TaNiP2 in Pnma, r2SCAN-optimized geometry with lattice parameters b < a < c; r2SCAN + Boltzmann transport with a constant mean free path (remark: not checked against measurements); three-axis average of the transverse orbital MR at a field-mean free path product of 100 T nm 1.9 %; three-axis average of the transverse orbital MR at a field-mean free path product of 1000 T nm 55 %; relative resistivity change from orbital motion in a longitudinal magnetic field, averaged over three axes at Bℓ = 100 T nm 0.97 %; relative resistivity change from orbital motion in a longitudinal magnetic field, averaged over three axes at Bℓ = 1000 T nm 24 %
loss of NO⁺ from gaseous Ir(CO)2(NO)⁺ to leave neutral Ir(CO)2; ωB97M-V//ωB97X-D3(BJ) (remark: not checked against measurements); energy of dissociation at 0 K 2.66 eV
isolated system of one neutral krypton atom and one neutral tungsten atom, pair energy minus the sum of the isolated-atom energies, lowest state found; scalar-relativistic CCSD(T) (remark: not checked against measurements; lacks spin-orbit coupling, which matters here); energy relative to the separated atoms at R = 1.8 Å 8.665 eV; energy relative to the separated atoms at R = 2 Å 3.878 eV; energy relative to the separated atoms at R = 2.2 Å 1.829 eV; energy relative to the separated atoms at R = 2.4 Å 0.983 eV; energy relative to the separated atoms at R = 2.6 Å 0.507 eV; energy relative to the separated atoms at R = 2.8 Å 0.247 eV
aniline adsorbed on β-Si3N4(0001) with 6.0 NH2 and 6.0 NH per nm², 0.67 intact molecules per nm²; RPA+rSE@PBEsol//r2SCAN+rVV10 (remark: not checked against measurements); adsorption energy, negative when adsorption is favourable -0.60 eV
an extra Ru atom in amorphous Si4O5N2, charge 0, mean over cells' lowest sites; r²SCAN (remark: not checked against measurements; a learned potential made the glass); incorporation energy with respect to bulk Ru 2.90 eV; E_sol (ref. free Ru atom) -3.37 eV
methylated a-SiO2 representing SiOCH, with surface densities of 2.8 nm⁻² for Si-CH3 and 1.4 nm⁻² for OH, reaction O-H* + MoOCl4 → O-MoCl4(OH)*, 1.45 nm² periodic slab, gas held at 10 Pa; transition-state theory on r2SCAN+rVV10 (remark: this method missed its lab check on sticking probabilities; one patch of a glass that a learned potential made; the slab may have a lower form; with estimated vibrations); log10 of the frequency factor for reaction of the adsorbed molecule in s⁻¹ at 250 °C 12.6; log10 of the rate constant from the adsorbed state in s⁻¹ at 250 °C 0.3
amorphous HfO2 surface with an OH density of 6.7 nm⁻², reaction Hf(NMe2)4 → HfC8H24N4(H)* (in which the surface's O-H bond parts, with what it took from the surface in brackets; Hf(NMe2)4 = tetrakis(dimethylamido)hafnium) at a full inhibitor layer of (dimethylamino)trimethylsilane (bound by SiMe3(NMe2) + H* → SiC3H9* + C2H7N; 2.5 per nm²), less one molecule per cell,, A = 1.19 nm² per cell; rev-vdW-DF2//r2SCAN+rVV10 (remark: not checked against measurements; from a constrained structure, not a true saddle; one patch of a glass that a learned potential made); transition-state energy referenced to the reactants at infinite separation -0.56 eV; barrier height measured from the adsorbed state 0.34 eV; change in transition-state energy on inhibition, inhibited minus uninhibited, most favourable site on each surface 1.31 eV
bare Ir(111) surface, Si atom (in C2H6Si; bonded to 2 C, and to 2 Ir of the surface) of the adsorbed product of the step SiMe3* → SiMe2* + Me* (earlier: SiMe3(NMe2) dissociates at its bond to NMe2), 0.98 nm⁻² coverage; r2SCAN ΔSCF on r2SCAN+rVV10 geometries (remark: its lab check passed, but had no case like this; the product may have lower forms); Si 2p3/2 core-level binding energy (CLBE, Fermi-level reference, aligned to one measured peak) 99.16 eV
Al3Ti in I4/mmm, vacancy-mediated Ti self-diffusion jump, tetragonal D0_22 cell, hop length 3.83 Å, hop vector (0, -1, 0) in units of the lattice vectors a, b, c; PBEsol + a wind-force scattering model (remark: the same calculation in r2SCAN missed its lab check; another atom leaves its site on the way; its sign is often wrong in transition metals); electron-wind coefficient K = Z*_wind ρ for current along the jump (negative for a push along the electron flow) -693 μΩ cm
C in Fd-3m, Bi on C's site, charge +1; r²SCAN; on-site IFC of Bi (isotropic) 57.1 eV/Å²
V_O near the a-SiO2/a-InGaZnO4 interface, 6.3 Å from interface 2 in a-InGaZnO4, coordinated by 2 In and 2 Zn, E_F at the a-InGaZnO4 VBM, chemical potential referenced to O2 molecules; r²SCAN (remark: one site in one model; not converged with the cell's size; an unsure charge correction; a lower structure may be missing; not checked against measurements); formation energy for a defect charge of +2 -0.39 eV
F-43m 3C-SiC with Bi impurities filling 3.12% of the C sites (N_Bi = 1.5×10²¹ cm⁻³), neutral dopants in a periodic supercell, undoped r2SCAN lattice parameters, without SOC; r²SCAN (remark: not checked against measurements; the valence band edge is ill-defined); calculated mean energy of the Bi p level in the gap (above the valence band edge) 0.25 eV; calculated bottom of the Bi p level in the gap (above the valence band edge) -0.17 eV; calculated top of the Bi p level in the gap (above the valence band edge) 0.58 eV; occupation of the Bi p level between the VBM and CBM 100 %; share on Bi of the Bi p level in the gap 28 %
bcc W, Hf at a substitutional site (Hf_{W}); r²SCAN (remark: the same calculation in PBEsol missed its lab check); triply degenerate eigenvalue of the elastic dipole tensor (> 0 for dilatation of the crystal) 7.1 eV
native oxide of molybdenum, modeled as amorphous MoO3 with 4.1 OH per nm², reaction [C2H3O2]* + Ru(tmm)(CO)3 → [C2H3O2]Ru(tmm)(CO)2* + CO (Ru(tmm)(CO)3 = tricarbonyl(trimethylenemethane)ruthenium) at a full inhibitor layer of acetic acid (bound by AcOH + OH* → C2H3O2* + H2O; 4.1 per nm²), A = 1.46 nm² per cell; rev-vdW-DF2//r2SCAN+rVV10 (remark: not checked against measurements; a structure isn't fully relaxed; one patch of a glass that a learned potential made; the reference layer relaxed to a lower form); ΔE_r for forming the adsorbed products from the non-interacting reactants 0.82 eV; reaction energy from the separated reactants to the separated products 1.00 eV
a-In–Ga–Zn–O with cation ratio In:Ga:Zn = 1:3:6, Ga atom (bonded to 4 O at 1.83 to 1.92 Å), pristine structure from quench run 4; r²SCAN (remark: such values missed their lab check; a learned potential made the glass); ⁷¹Ga C_Q -11.0 MHz; asymmetry parameter η of the electric field gradient tensor 0.55
amorphous InGaZnO4 with 6.9 OH per nm², etch step HF(g) → F (on 1 Ga) + H (on 1 O) (HF splitting its H-F bond, starting over Ga and O), 1.16 nm² cell; transition-state theory on RPBE//r2SCAN+rVV10 (remark: not checked against measurements; one patch of a glass that a learned potential made; the surface is metastable, as it has a lower form); log10 of the rate of passing over the activation barrier in s⁻¹ per available site, gas reactant at 1 Torr, 600 °C 2.9; log10 k_ads→TS (s⁻¹) at 25 °C, adsorbed state as reactant 5.5; log10 k_ads→TS (s⁻¹) at 250 °C, adsorbed state as reactant 8.6; log10 k_ads→TS (s⁻¹) at 600 °C, adsorbed state as reactant 10.3